DFT results

## clean TiN(100), reaction WCl5 → WCl4* + Cl* (dissociative adsorption), 1.16 nm² cell
r2SCAN+rVV10 results
remark: not checked against measurements; its electronic state is in doubt
adsorption energy prior to reaction, negative for binding: -5.82 eV

## OH-terminated α-cristobalite SiO2(101) with 4.9 OH nm⁻² as single silanols, reaction O-H* + AlBr3 → O-AlBr2* + HBr (first ligand exchange), 1.63 nm² cell
transition-state theory on rev-vdW-DF2//r2SCAN+rVV10 results
remark: r2SCAN+rVV10 missed its lab check on barriers; a lower path may exist
log10 of the first-order rate constant in s⁻¹ for barrier crossing from the adsorbed state at 100 °C: 4.2
log10 of the first-order rate constant in s⁻¹ for barrier crossing from the adsorbed state at 200 °C: 5.8
log10 of the first-order rate constant in s⁻¹ for barrier crossing from the adsorbed state at 300 °C: 6.9
log10 of the first-order rate constant in s⁻¹ for barrier crossing from the adsorbed state at 400 °C: 7.6